Simulation summary

| compound | symmetry | case | functional | remark | result |
|---|---|---|---|---|---|
| perovskite (SrHfO3)_8 cell with 1 Sr missing and W occupying 1 of the Hf positions | - | lowest arrangement found, stress-free, space group P1, pseudocubic axes a ≤ b ≤ c | DFT (LDA) | the same calculation in r2SCAN+rVV10 missed its lab check; the cell is polar, so this may be a frozen ferroelectric's response | soft-mode frequency along the a axis 70 1/cm; soft-mode frequency along the b axis 215 1/cm; frequency of the soft mode polarized along c 168 1/cm; relative weight of the soft mode in the phonon part of the permittivity (E ∥ a) 0.09; fractional soft-mode contribution to ε_ion along b 0.09; relative weight of the soft mode in the phonon part of the permittivity (E ∥ c) 0.08 |
| sinoite (Si2N2O) | - | Al_Si–H_i, in its lowest form at each charge | DD-r²SCAN | the pair may not be bound; not checked against measurements | V_rel (q = -2, EF = VBM) 13.0 Å3; defect relaxation volume in charge state -2 at EF = E_CBM -7.3 Å3; strain derivative of the defect formation energy, dE_f/dε, for biaxial tension in the (001) plane, q = -2, EF at the VBM -171 meV/%; slope of defect formation energy vs. tensile strain, uniaxial stress along [100], charge -2, Fermi level at the valence band edge -112 meV/% |
| Ir(111)-(2×2) with 0.25 ML of O in fcc sites | - | Si atom (bonded to 3 H and Cl) of intact adsorbed SiH3Cl, coverage 0.98 per nm² | PBEsol ΔSCF on r²SCAN+rVV10 geometries | not checked against measurements; at best metastable, as a reacted form is lower | Si 2p3/2 CLS (reference: Si bonded to 3 H and Cl in SiH3Cl gas, WF of the adsorbate-free surface added) -1.23 eV |
| an O vacancy with added 2 H near the interface of SiO2 on GaN(1-100) | - | 0.7 Å into the amorphous SiO2 from interface 1 | DFT-HSE06 | one site in one model; one charge is only metastable; the passivant doesn't stay bonded at the defect; includes a wider rearrangement of the stack; this method missed its lab check | thermodynamic charge-state transition energy (+4/+2) from the valence band top of GaN -0.01 eV; thermodynamic charge-state transition energy (+3/+2) from the valence band top of GaN -1.38 eV |
| reaction WH2Cp2* → WHCp2* + H* on W(110) | - | - | harmonic transition-state theory on r²SCAN+rVV10//rev-vdW-DF2 | the same calculation in rev-vdW-DF2 missed its lab check on barriers; an adsorbate's ring lies on the surface, and has nearly left its metal; it probably has a faster way to split | lg(k_fwd/s⁻¹) at 200 °C 12.0; lg(k_fwd/s⁻¹) at 300 °C 12.3; lg(k_fwd/s⁻¹) at 400 °C 12.5; log10 of the reverse rate constant in s⁻¹ at 300 °C, per site at unit coverages 9.0 |
| TiSi2 | #70 | cadmium diffusing interstitially, axes a < b < c | optB86b-vdW on r²SCAN geometries | not checked against measurements | Em along [100] 0.85 eV; barrier to long-range 3D migration 1.04 eV; formation energy of the highest transition state for Cd migration, referenced to bulk Cd 5.12 eV |
| the aqueous cleavage of the Ge-Ge bond of Ge(OGeH3)3-GeH3 (a cluster model of germanium under its native oxide) by HF | - | 3 further explicit waters, etchant at 1 mol/L, associative path | r²SCAN-D4/SMD//B3LYP-D4 | this method missed its lab check | Gibbs free energy of the product complex relative to the separated reactants at 25 °C 12.3 kJ/mol |
| Sn/ZrN(100) (single adatom, bare surface) | - | - | rev-vdW-DF2 | the same calculation in r2SCAN+rVV10 missed its lab check on metal adatoms; the program warned about an electronic state | adatom binding energy relative to the free atom (negative = bound) -3.557 eV |
| intermediate formed en route from PtCl2(CO)2 and SiHCl3 to Pt(SiCl3)Cl(CO)2 and HCl in the gas phase | - | singlet, whose only reacting bonds are the old Pt-Cl and the new Pt-Si | PW6B95-D3(BJ)//ωB97X-D3(BJ) | not checked against measurements | enthalpy change from the free reactants at 298 K 41.5 kJ/mol |
| β-Si3N4(0001) with respective NH2 and NH surface densities of 6.0 and 6.0 nm⁻² | - | reaction Al-N-H* + Si2Cl6 → Al-N-Si(SiCl3)Cl2* + HCl (next cycle's ligand exchange; following N-H* + AlMe3 → N-AlMe2* + CH4 and then N-AlMe2* + NH3 → N-AlMe(NH2)* + CH4 and then N-AlMe(NH2)* + NH3 → N-Al(NH2)2* + CH4; the grafted Al is bonded to one N and two NH2 of the surface; SiCl3 = trichlorosilyl), 1.50 nm² cell | transition-state theory on r²SCAN+rVV10 | this method missed its lab check on barriers; a higher saddle may lie on the way | log10(r/s⁻¹) per free site from the gas at 1 Torr and 400 °C 1.7; log10(k/s⁻¹) from the adsorbed state at 100 °C -4.5; log10(k/s⁻¹) from the adsorbed state at 200 °C -0.6; log10(k/s⁻¹) from the adsorbed state at 300 °C 1.9; log10(k/s⁻¹) from the adsorbed state at 400 °C 3.7 |
| clean Cu(111) | - | C atom (bonded to 3 H and N; one of 8 alike) of intact adsorbed Ti(NMe2)4, coverage 0.67 per nm² | RPBE ΔSCF on r²SCAN+rVV10 geometries | its lab check passed, but had no case like this | EB(C 1s) (EF = 0, calibrated to one experimental line) 285.67 eV |
| gaseous WH | - | name: tungsten monohydride | binary-encounter-Bethe (BEB) theory on G0W0 levels//ωB97X-D3(BJ) | not checked against measurements | total electron-impact ionization cross section Q_ion(8 eV) 0.00141 Å²; total electron-impact ionization cross section Q_ion(10 eV) 0.965 Å²; total electron-impact ionization cross section Q_ion(12 eV) 2.10 Å²; total electron-impact ionization cross section Q_ion(15 eV) 3.69 Å²; total electron-impact ionization cross section Q_ion(20 eV) 5.52 Å²; total electron-impact ionization cross section Q_ion(30 eV) 7.30 Å² |
| monoclinic (P21/c) ZrO2 with Sc on 6.25% of the cation sites and H on 3.12% of the anion sites | - | stress-free, one quasi-random Zr30Sc2O62H2 cell | r²SCAN+rVV10 | - | Z*(Sc), mean 3.92 e; Z*(Zr), mean 5.26 e; Z*(O), mean -2.64 e; Z*(H), mean -0.92 e |
| H-Ge(110) surface with each top Ge atom singly terminated | - | etch step (*Ge)(*GeH)2Ge• + SF4(g) → (*Ge)(*GeH)2GeF + SF3(g) (the dangling bond taking F from SF4), 1.36 nm² cell | RPBE//r²SCAN+rVV10 | not checked against measurements | pre-reaction adsorption energy (negative = favorable) 0.17 eV; relative energy of the adsorbed product state (separated reactants = 0) -0.74 eV |
| rutile GeO2 | P42/mnm | vanadium (V, which isn't a vacancy) on Ge's site, charge -1, spin 1, about D2h symmetry | PBEsol on HSE06 geometries | - | net spin magnetization summed over all Ge sites 0.08 electrons; net spin magnetization summed over all O sites 0.20 electrons; net spin magnetization summed over all V sites 1.72 electrons |
| amorphous In-Ga oxide (In:Ga = 2:1) | - | In atom (bonded to 6 O; 3.58 Å from the defect) at interstitial H (charge -1; as H on metal; nearest metals In at 2.0 Å, In at 2.0 Å, Ga at 3.0 Å, Ga at 3.2 Å and In at 3.5 Å) | DFT-r2SCAN | such values missed their lab check, which had only other elements; a learned potential made the glass; usually not the lowest form at this charge; includes a lasting rearrangement of the glass | ¹¹⁵In nuclear quadrupole coupling constant (C_Q) 166 MHz; η (EFG) 0.29 |
| SiC | P63mc | Al on Si's site at the C core of the basal 90° Shockley partial, 4H polytype, Burgers vector 1/3⟨1-100⟩, line along ⟨11-20⟩, glide plane (0001), core structure: glide set, with the single-period reconstruction, one defect per 12.3 Å of line | DFT-r2SCAN | this method missed its lab check in Si | Eb to the dislocation (q = -1, Eb > 0 attractive) 0.48 eV |
| gaseous AlH2(OtBu) | - | name: (tert-butoxo)dihydridoaluminium | binary-encounter-Bethe (BEB) theory on G0W0 levels//ωB97X-D3(BJ) | not checked against measurements | total electron-impact ionization cross section Q_ion(100 eV) 16.4 Å²; total electron-impact ionization cross section Q_ion(200 eV) 12.9 Å²; total electron-impact ionization cross section Q_ion(500 eV) 7.54 Å²; total electron-impact ionization cross section Q_ion(1000 eV) 4.56 Å² |
| amorphous In-Ga oxide (In:Ga = 1:1) | - | O atom (bonded to 2 In and 2 Ga; 2.86 Å from the defect) at interstitial H (charge -1; as H on metal; nearest metals In at 1.8 Å, In at 2.1 Å, Ga at 2.7 Å, In at 3.2 Å and Ga at 3.4 Å) | LAK on r²SCAN geometries | such values missed their lab check; a learned potential made the glass; usually not the lowest form at this charge; includes a lasting rearrangement of the glass; the sign means little, as η is near 1 | C_Q(¹⁷O) 1.94 MHz |
| fluorite CaF2 | - | Y_Ca–H_i, in its lowest form at each charge | DFT-r2SCAN | not checked against measurements | defect relaxation volume for q = 0 3.0 Å3; min. slope of formation energy vs. (001) biaxial tensile strain across orientational variants of the defect, charge 0 -39 meV/%; (dE_f/dε_∥)_max over orientations, (001) biaxial strain, tension positive, q = 0 -16 meV/%; strain sensitivity of the defect formation energy under [110] uniaxial tensile stress, signed minimum over orientations (q = 0) -10 meV/%; highest slope of formation energy vs. tensile strain among defect orientations, uniaxial stress along [110], charge 0 -4 meV/% |
| amorphous Ga-Zn oxide (Ga:Zn = 1:2) | - | O atom (bonded to 2 Ga and 1 Zn; 3.68 Å from the defect) at interstitial H (charge -1; as a hydroxyl; nearest metals Zn at 2.4 Å, Ga at 2.6 Å, Zn at 2.6 Å, Ga at 2.6 Å and Zn at 3.0 Å) | DFT-r2SCAN | such values missed their lab check; a learned potential made the glass; metals trap two of the electrons, and in HSE06 such forms are almost never as stable as charge +1 | C_Q(¹⁷O) -3.93 MHz; η (EFG) 0.69 |
| an extra Zr atom in amorphous Ni55W45 | - | relaxed from the largest voids, mean over sites | PBEsol on r²SCAN geometries | not checked against measurements; a learned potential made the glass; other atoms move most in some hops | solution energy at the transition state of the lowest-barrier hop (bulk Zr reference) 2.59 eV |
| cubic diamond (C) | - | Ru_C, charge -1, spin 1/2, about C3v symmetry | r²SCAN on HSE06 geometries | - | net spin magnetization summed over all C sites 0.74 electrons; net spin magnetization summed over all Ru sites 0.26 electrons |
| fourth transition state in the aqueous cleavage of the Hf-N bond of Hf(NH2)3-NHHf(NH2)3 (a cluster model of a nitrogen-rich nitride of Hf) by HF2⁻ | - | 3 further explicit waters, etchant at 1 mol/L, a path on which the metal first binds the new group; at this point: H transfer | ωB97M-V/SMD//B3LYP-D4 | - | Wiberg bond index of the Hf–N bond to the leaving group 0.30; IAO atomic charge at the Hf centre 1.56 e; charge of the departing N atom in the intrinsic atomic orbital basis -0.98 e |
| ferroelectric Pca2_1 Hf0.5Zr0.5O2(001) film sandwiched between Ti-terminated TiN(111) electrodes under short-circuit conditions | - | 8 cation planes thick, ordered alloy, rock-salt TiN strained to fit the film, abrupt single-domain model, polarization counted from cubic fluorite, with W in place of all the outermost cations and 1 O added for each outermost cation at its top interface, polarized away from the top interface | HSE06 band edges on the r²SCAN+rVV10 line-up | this method missed its lab check; the film became distorted at an interface | n-type SBH (polarization away from the interface) 2.62 eV; Schottky barrier for electrons ΦBn (P toward the contact) 0.80 eV; Schottky barrier for holes ΦBp (P away from the contact) 3.13 eV; hole SBH at the interface on the head side of the polarization vector 4.95 eV |
| amorphous indium gallium oxide with an atomic In:Ga ratio of 1:2 | - | O atom (bonded to 3 Ga; 1.91 Å from the defect) at an O vacancy (charge +2; the missing O was bonded to 1 In and 2 Ga; nearest metals Ga at 2.1 Å, Ga at 2.2 Å, In at 2.9 Å, In at 3.3 Å and Ga at 3.4 Å) | DFT-r2SCAN | not checked against measurements; a learned potential made the glass; without the cell's charged background, about 0.2 eV higher per unit of positive charge; with the core hole its sign may differ | O 1s XPS binding energy shift (initial-state approximation) referenced to the mean of all O sites in the defect-free film -0.01 eV; O 1s binding energy shift in the initial-state approximation, relative to the same atom without the defect 0.77 eV |
| Al0.25Ga0.75N with SiO2 films on its polar faces | - | N dangling bond (backed by two Ga and one Al) (charge -1; 1.0 Å into the Al0.25Ga0.75N from the interface at the N face (000-1) of Al0.25Ga0.75N; nearest its centre are N at 0.0 Å, Al at 1.8 Å and Ga at 1.8 Å) in a stack | PBEsol on HSE06 geometries | atoms' shifts narrowly missed their lab check; one small model of the interface | defect-induced N 1s BE shift without final-state effects (one atom 3.1 Å from the defect center, lower signed value of the 2 site types there) -0.70 eV; mean initial-state N 1s core-level shift (CLS) in binding energy due to the defect for 2 atoms at 3.1 Å from its centre (higher in value of 2 inequivalent sets there) -0.50 eV; defect-induced N 1s core-level binding energy shift (initial-state approximation, mean of 3 atoms at 3.2 Å from the defect centre) -0.52 eV; initial-state O 1s BE with the defect minus that without it, for one atom 3.2 Å from the defect center -0.79 eV; initial-state N 1s BE with the defect minus that without it, for one atom 3.3 Å from the defect center -0.52 eV; initial-state O 1s BE with the defect minus that without it, for one atom 3.4 Å from the defect center -0.66 eV |
| second saddle point along the path for aqueous-phase Si–N cleavage by H2F3⁻ in a Si(NH2)(OH)2–NH2 cluster representing silicon nitride | - | 3 further explicit waters, etchant at 1 mol/L, associative path; at this point: Si-N breaks and H transfer | ωB97M-V/SMD//B3LYP-D4 | - | Wiberg bond index of the Si–N bond to the leaving group 0.07; IAO atomic charge at the Si centre 1.94 e; charge of the departing N atom in the intrinsic atomic orbital basis -0.86 e |
| MoCl4 adsorbed on Si-terminated Mo3Si(110) precovered with 5.9 I per nm² | - | 1.35 nm² cell | rev-vdW-DF2 | this method missed its lab check on clean surfaces | adsorption energy, with more negative values meaning stronger binding -0.37 eV |
| α-cristobalite SiO2(101) surface with 4.9 single silanol groups per nm² | - | band of the symmetric Si-C stretch of CH3 bonded to Si (mixed with the symmetric Si-O stretch of O bonded to two Si; one mode per cell) at the reacting site before the step O-SiMe3* + SiCl4 → O-SiCl3* + SiMe3Cl (earlier: SiMe3(NMe2) binds at O-H and loses NMe2 as HNMe2), 1.6 nm² cell | r²SCAN+rVV10 | not checked against measurements; less sure, as it couples to atoms that were held | IR intensity per cell with the field normal to the surface 5.8 km/mol |
| second TS of Si-N bond scission by HF in aqueous solution (Si(NH2)3-NH2 cluster model of silicon nitride) | - | no further explicit waters, etchant at 1 mol/L, associative path; at this point: Si-N breaks | B3LYP-D4/C-PCM | - | internuclear distance of the scissile Si–N bond to the leaving group 2.758 Å; modulus of the imaginary frequency ωi 128 1/cm |
| interstitial H in amorphous In-Sn-Zn oxide (In:Sn:Zn = 4:1:1) | - | - | DFT-HSE06 | a learned potential made the glass; probably too shallow; leaves out levels buried in the valence band | standard deviation among sites of the filled Kohn-Sham level of hydrogen, charge state -1 0.15 eV |